Computed values

r2SCAN meta-GGA predicts that an O atom (bonded to 1 In and 2 Zn; 2.55 Å from the defect) at an O vacancy holding one H (charge -1; as H on metal; the missing O was bonded to 1 In, 2 Ga and 1 Zn; nearest metals Ga at 1.7 Å, Ga at 1.7 Å, Zn at 1.9 Å, In at 2.6 Å and Ga at 3.2 Å) in amorphous In-Ga-Zn oxide (In:Ga:Zn = 1:3:6) (remark: such values missed their lab check; a learned potential made the glass; metals trap two of the electrons, and in HSE06 such forms are almost never as stable as charge +1) has a C_Q(¹⁷O) of -3.35 MHz and an asymmetry η$_{Q}$ of the quadrupole coupling tensor of 0.77.
RPBE//rev-vdW-DF2 gives the reaction Mo(PhEt)* + O* → Mo(cyclo[C(CHCH3)CHCHCHCHCH])* + OH* on Mo(110) (PhEt: ethylbenzene) an activation energy E$_{a}$ (reference: reactants adsorbed separately) of 1.51 eV.
PBEsol + Boltzmann transport with a constant mean free path gives Cu3SbS4 in Pmn21 (r2SCAN structure, axes c < b < a) (remark: not checked against measurements; its Fermi surface is small, so slight doping could change this greatly; it has a gap, or nearly one, in some functional, so may be no metal) a transverse orbital magnetoresistance Δρ/ρ at Bλ = 100 T nm (averaged over three axes) of 2.9 %, a transverse orbital magnetoresistance Δρ/ρ at Bλ = 1000 T nm (averaged over three axes) of 120 %, an ordinary (orbital) longitudinal magnetoresistance averaged over three axes at a field–mean-free-path product of 100 T nm of 0.39 % and an ordinary (orbital) longitudinal magnetoresistance averaged over three axes at a field–mean-free-path product of 1000 T nm of 2.2 %.
scalar-relativistic LDA gives a neutral Na atom interacting with a neutral Ca atom in vacuum (lowest-energy state found, zero impact parameter, as a function of c.m. collision energy) (remark: not checked against measurements) a minimum interatomic separation R$_{min}$ in a collision at 1 eV of 2.367 Å, a minimum interatomic separation R$_{min}$ in a collision at 3 eV of 1.916 Å, a minimum interatomic separation R$_{min}$ in a collision at 10 eV of 1.499 Å, a minimum interatomic separation R$_{min}$ in a collision at 30 eV of 1.193 Å, a minimum interatomic separation R$_{min}$ in a collision at 100 eV of 0.856 Å and a minimum interatomic separation R$_{min}$ in a collision at 300 eV of 0.607 Å.
r2SCAN with semicore states gives an O atom (bonded to 1 In, 2 Ga and 1 Zn at 1.87 to 2.43 Å) in amorphous 2:2:1 indium-gallium-zinc oxide (melt-quench model no. 6, without defects) (remark: such values missed their lab check; a learned potential made the glass; the sign means little, as η is near 1) a C_Q(¹⁷O) of -3.39 MHz.
HSE06 on r2SCAN geometries gives a Ga atom (neighbours O at 1.82, 1.84, 1.87 and 1.93 Å; nearest metal Zn at 2.98 Å; 4.17 Å from the defect) at an O vacancy (charge +1; the missing O was bonded to 1 In, 1 Ga and 1 Zn; nearest metals Ga at 1.7 Å, In at 2.1 Å, Zn at 2.4 Å, In at 3.5 Å and In at 3.5 Å) in amorphous In-Ga-Zn oxide (In:Ga:Zn = 1:1:4) (remark: not checked against measurements; a learned potential made the glass; it may ionize in a larger cell; this method's Ga and In couplings were 30 to 70% too small in two measured radicals; the isotropic part lacks core polarization; this form is never the stable one in HSE06) a ⁶⁹Ga isotropic hyperfine coupling constant of 58.9 MHz, a smallest-magnitude principal value of the ⁶⁹Ga hyperfine tensor of 56.4 MHz, a ⁶⁹Ga HFC tensor principal value of intermediate magnitude of 56.5 MHz and a ⁶⁹Ga hyperfine coupling A$_{zz}$ (largest-magnitude principal value) of 63.9 MHz.
r2SCAN+rVV10 with HSE06 band edges predicts that interstitial Cr in h-BN in P63/mmc (with the pure elements as reservoirs) (remark: a lower state may be missing; not checked against measurements) has a defect formation energy at mid-gap of 3.59 eV and an equilibrium charge state for a mid-gap Fermi level of 1 e.
r2SCAN+rVV10 predicts that a freestanding (11$\bar{2}$0)-oriented film of wurtzite ZnO (P63mc, 10 cation layers thick) (bare slab subjected to a biaxial strain of -2%) (remark: not checked against measurements) has an out-of-plane distance between metal-ion layers 1 and 2, numbered from each free surface and averaged over the two of 1.402 Å, an out-of-plane distance between metal-ion layers 2 and 3, numbered from each free surface and averaged over the two of 1.721 Å, an out-of-plane distance between metal-ion layers 3 and 4, numbered from each free surface and averaged over the two of 1.629 Å, an out-of-plane distance between metal-ion layers 4 and 5, numbered from each free surface and averaged over the two of 1.670 Å and an out-of-plane distance between metal-ion layers 5 and 6, numbered from each free surface and averaged over the two of 1.646 Å.
r2SCAN+rVV10//rev-vdW-DF2 gives the elementary step *N(CH$_{3}$)$_{2}$ + *NH$_{3}$ → *HN(CH$_{3}$)$_{2}$ + *NH$_{2}$ on the W(110) surface (remark: the same calculation in rev-vdW-DF2 missed its lab check) an activation energy E$_{a}$ (reference: reactants adsorbed separately) of 0.83 eV.
ωB97X-D3(BJ) gives gaseous GeCl2(OiPr) (name: dichloro(isopropoxo)germanium) a minimum Ge–Cl distance between central atom and ligand of 2.145 Å, a maximum centre-to-ligand Ge–Cl distance of 2.164 Å, a Ge–O interatomic distance of 1.761 Å, a θ_Cl-Ge-Cl of 109 degrees, a minimum Cl-Ge-O angle of 105 degrees and a max. bond angle Cl-Ge-O of 108 degrees.
rev-vdW-DF2 gives the CoO(CH$_{2}$CHCH$_{2}$) adsorbate on Co(0001) (remark: this method missed its lab check) a formation energy referenced to solid Co and gas-phase CH$_{4}$, H$_{2}$O and H$_{2}$ of 2.57 eV.
ωB97X-D3(BJ) predicts that gaseous B(iPr)Cl2 (name: dichloro(isopropyl)borane) has a ZPE of 2.754 eV.
LAK on r2SCAN geometries predicts that an O atom (bonded to 3 In; 2.73 Å from the defect) at interstitial H (charge -1; as H on metal; nearest metals In at 1.9 Å, In at 2.1 Å, In at 3.0 Å, Zn at 3.3 Å and Ga at 3.6 Å) in amorphous In-Ga-Zn oxide (In:Ga:Zn = 4:2:3) (remark: such values missed their lab check; a learned potential made the glass; usually not the lowest form at this charge) has a C_Q(¹⁷O) of 4.71 MHz.
ωB97M(2)//PBE0-D3(BJ) predicts that the gas-phase reaction Ag(iPr-amd) + H2O → Ag(OH) + HiPr-amd (iPr-amd: N,N'-diisopropylacetamidinato) (remark: not checked against measurements; the saddle lies below the separated products; the reactants first form a complex; the barrier from the reactants' complex may be much higher) has an enthalpy of activation, ΔH‡, at T = 298 K for a single step, with separated reactants as the zero of enthalpy of -59.4 kJ/mol.
r2SCAN meta-GGA gives an In atom (with a share of the trapped electrons; neighbours O at 2.12, 2.16, 2.21 and 2.24 Å; nearest metal Ga at 2.77 Å; 2.04 Å from the defect) at an O vacancy (charge 0; the missing O was bonded to 2 In, 1 Ga and 1 Zn; nearest metals Ga at 1.3 Å, In at 2.0 Å, In at 2.4 Å, Zn at 2.5 Å and In at 3.5 Å) in amorphous 4:1:1 indium-gallium-zinc oxide (remark: such values missed their lab check, which had only other elements; a learned potential made the glass) a C_Q(¹¹⁵In) of 327 MHz and an asymmetry η$_{Q}$ of the quadrupole coupling tensor of 0.52.
LAK gives a Ti vacancy in a stack of monoclinic ZrO2(010) between TiN(001) electrodes with 5.5 more O per nm² (4.3 Å inside the electrode from interface 1, at a site bonded to 6 N, 9.2×10¹³ per cm²) (remark: one site in one model; only its sign was checked against measurements) a Δφ$_{bn}$ (positive if EWF rises) of 0.02 eV.
PBE0-D3(BJ)//ωB97X-D3(BJ) predicts that gaseous IrBr⁺ (quartet, cation of: iridium monobromide) (remark: the doublet is spin-contaminated, so the true gap may differ much) has an electronic energy of the doublet relative to the quartet of 0.50 eV.
r2SCAN with a full core hole predicts that an O atom (neighbours Zn at 1.84 Å (which has 4 O), Zn at 1.87 Å (4 O), In at 2.11 Å (5 O)) in a-InGaZnO$_{4}$ (low density, 5.53 g/cc) (quenched structure 3, no defects, broadening of 1 eV, energy axis shifted so the ZnO peak matches experiment) (remark: such values missed their lab check; a learned potential made the glass) has an oxygen K-edge photoabsorption onset (defined by σ reaching 0.25 Mb) of 531.53 eV, a centre of gravity of the oxygen K-edge X-ray absorption spectrum over 528–548 eV of 538.71 eV, an O K-edge XAS peak position (1st of 5 peaks) of 533.2 eV, an O K-edge absorption peak energy (2nd of 5 peaks) of 536.7 eV, a position of the 3rd of 5 oxygen K-edge X-ray absorption peaks of 538.9 eV and an energy of the 4th of 5 peaks in the oxygen K-edge X-ray absorption spectrum of 544.5 eV.
r2SCAN+rVV10 predicts that HfO$_{2}$:Gd,Ce (P21/c monoclinic), Gd on 12.5% and Ce on 6.25% of cation sites, compensating vacancies on 3.12% of O sites (zero pressure, one Hf$_{26}$Gd$_{4}$Ce$_{2}$O$_{62}$ SQS) has a mean static k value at fixed strain of 18.5, a smallest principal static relative permittivity, strain-clamped of 16.6, an intermediate principal value of the clamped static dielectric tensor of 18.4 and a highest principal static k value at fixed strain of 20.6.
ωB97M-V//ωB97X-D3(BJ) predicts that dissociative electron attachment to gas-phase CO(OH)$_{2}$ yielding HOCO$_{2}$⁻ + H (parent molecule: carbonic acid) (remark: not checked against measurements) has a thermochemical reaction threshold ΔE(0 K) of 1.04 eV.
rev-vdW-DF2 gives CH$_{2}$CNCH adsorbed on the Al-terminated RuAl(100) surface a closest C(ads)–Al(surf) contact of 2.03 Å, a d_C–H of the adsorbed species of 1.10 Å, a d_C–N of the adsorbed species of 1.28 Å and an intramolecular C–C bond length of the adsorbed species of 1.46 Å.
PBEsol+SOC + Landauer transport predicts that the Σ17 (410)[001] symmetric tilt grain boundary in bcc Ta (remark: the same calculation in r2SCAN missed its lab check) has a resistance-area product of 0.592 fΩ m², a mean probability of electron backscattering at the interface of 51.7 % and a Landauer G/A of 0.8722 ×10¹⁵ S/m².
PW6B95-D3(BJ)//ωB97X-D3(BJ) gives the entrance-channel complex of the gas-phase MoO$_{2}$Br$_{2}$ + NH$_{3}$ → MoO(NH$_{2}$)(OH)Br$_{2}$ addition (S = 0) (remark: not checked against measurements) a H(298 K) − ΣH(free reactants, 298 K) of -60.8 kJ/mol.
binary-encounter-Bethe (BEB) theory on Hartree-Fock orbitals with an ωB97M-V threshold gives gaseous MoCl3(NEt2) (name: trichloro(diethylamido)molybdenum) (remark: not checked against measurements; Hartree-Fock's electronic state may differ from DFT's) an electron-impact total ionization cross section (TICS) at 8 eV of 0.00516 Å², an electron-impact total ionization cross section (TICS) at 10 eV of 0.200 Å², an electron-impact total ionization cross section (TICS) at 12 eV of 0.533 Å², an electron-impact total ionization cross section (TICS) at 15 eV of 2.65 Å², an electron-impact total ionization cross section (TICS) at 20 eV of 8.28 Å² and an electron-impact total ionization cross section (TICS) at 30 eV of 16.5 Å².